With PET-OMAD-S (machine-learned potential), we obtain for ScY$_2$Zn (P4mm) a formation energy of -0.15 eV/atom.
With r2SCAN+rVV10, we obtain for a substitutional tellurium impurity at the selenium site (TeSe) (site 6 of 6) in Mo$_2$Se$_6$Ti (P3m1) (1 in every 24 substituted) a ΔE$_{sub}$ of 0.69 eV.
With r2SCAN, we obtain for HoNa3Cl6 (P2_1/c) a calculated energy band gap of 2.67 eV.
Calculations on a substitutional oxygen impurity at the nitrogen site (ON) (next to 1 In and 5 Sc) in GaInN$_6$Sc$_4$ (Pm) (1 in every 12 substituted) with PBEsol yield a ΔE$_{sub}$ of -2.48 eV.
With HSE06, we obtain for a CdGa$_2$GeO$_6$(001) slab (C2/c) (7.9 Å slab) (remark: doubtful: it includes the strain energy of another functional's geometry) a surface energy σ of 1.23 J/m2.
Calculations on the (100) surface of CsHO (Pnma) (4.4 Å film) with PBEsol yield a valence band maximum below the vacuum level of 3.55 eV.
Calculations on Ba$_3$O$_9$Ru$_2$Zn (P$\bar{3}$m1) with r2SCAN yield a cell length a of 5.679 Å, a unit-cell edge length c of 6.961 Å, a crystallographic density D$_x$ of 7.033 g/cc, a mean nearest-neighbour distance of 2.132 Å and a mean nearest-neighbour (NN) distance of ruthenium for a coordination number of 6 of 1.961 Å.
With WC, we obtain for a (001) film of Al$_3$Fe$_4$ (~10 Å slab cut parallel to {100} of the cubic parent structure, with Si occupying the outermost Al sites) a mean density of states in a window of roughly ±0.2 eV centred on E$_F$ of 0.581 states/eV per atom, a spin polarization ratio near the Fermi energy of -22.46 % and a maximum atom-resolved spin moment of 2.061 Bohr magnetons.
With LDA, we obtain for a Mg$_2$SeTe(11$\bar{2}$0) slab (R3m) (15.3 Å slab) a valence band maximum below the vacuum level of 5.87 eV.
With PBEsol, we obtain for the (001) surface of MnFe4 (I4/mmm) (7.0 Å film) a total magnetic moment per atom of 2.26 μ_B/atom.
Calculations on a Mo$_5$Sc(010) slab (Cmmm) (9.6 Å slab) with r2SCAN yield a surface energy σ of 4.18 J/m2.
Calculations on a Ni$_3$Ti$_5$(110) slab (P4/mmm) (6.3 Å slab) with PBEsol yield a mean density of states in a window of roughly ±0.2 eV centred on E$_F$ of 1.543 states/eV per atom.
With r2SCAN, we obtain for a (001) film of BiO$_6$Pb$_2$Ru (film thickness ~8 Å, plane indexed on the ordered lattice, Sr replacing the outermost Pb atoms) an EA of 2.52 eV.
With r2SCAN, we obtain for Na2HSI (P21/m) a cell length a of 7.150 Å, a lattice parameter b of 4.505 Å and a unit-cell edge length c of 7.836 Å.
With HSE06, we obtain for a (0001) film of Ga$_2$Mn$_2$Si (slab thickness of about 10 Å, surface indexed in the ordered cell) a total magnetic moment per atom of 1.22 μ_B/atom.
With PBEsol, we obtain for a neutral Cu vacancy in Cu3PS4 (P-43m) (32-atom cell, from the pure elements) a defect formation enthalpy ΔH$_f$ of 0.30 eV.
With PET-OMat-S (machine-learned potential), we obtain for AuCu$_2$Ti (Fm$\bar{3}$m) a formation energy of -0.19 eV/atom.
With BEEF-vdW, we obtain for AlLaO$_6$Ti$_2$ (Pmc2$_1$) a mean density of states in a window of roughly ±0.4 eV centred on E$_F$ of 0.480 states/eV per atom.
With optB88-vdW, we obtain for a substitutional mercury impurity at the silver site (HgAg) in Ag$_2$CaS$_2$ (P$\bar{3}$m1) (1 in every 18 substituted) (remark: doubtful: it includes the strain energy of another functional's geometry) a ΔE$_{sub}$ of 0.43 eV.
Calculations on chalcopyrite CdGeP$_2$ with TPSSh yield a calculated energy band gap of 1.58 eV. Measurements on it find a band gap of 1.72 eV (chalcopyrite).
With rVV10, we obtain for Br substituting for Se (site 6 of 6) in WMo3Se6Te2 (Cm) (1 in 12) a calculated widest DOS gap near the Fermi level E$_F$ of 0.442 eV and a calculated electronic gap between occupied and empty levels of 0.000 eV.
Calculations on majindeite (Mg$_2$Mo$_3$O$_8$) with r2SCAN-L (remark: doubtful: the cell's symmetry or starting geometry may have kept it from a lower structure) yield a mean density of states in a window of roughly ±0.4 eV centred on E$_F$ of 0.056 states/eV per atom.
With r2SCAN, we obtain for an Al$_4$Ir$_3$Rh(100) slab (I4/mmm) (6.3 Å slab) an E$_{vac}$ − E$_F$ of 5.01 eV.
Calculations on the neutral silicon self-interstitial (Si$_{\mathrm{i}}$) in IrMg$_2$Si$_2$ (P4/mbm) (supercell size: 40 atoms, reference: pure elements) with r2SCAN (remark: doubtful: it includes the strain energy of another functional's geometry) yield a defect formation enthalpy ΔH$_f$ of 0.89 eV.